DFT results

Q: What does DFT (r2SCAN) give for an O vacancy with 2 H atoms added near the interface between Al2SiO5 and GaN(0001) (GaN(0001)/a-Al2SiO5, Ga face, interface 1, distance 0.8 Å into a-Al2SiO5) (remark: one site in one model; shallow levels aren't counted; the passivant doesn't stay bonded at the defect; its depth differs with its charge)?
A: The stable charge state q at E_F = E_V (GaN) is 4 e and the charge state with the lowest formation energy for E_F at the CBM of GaN is 2 e.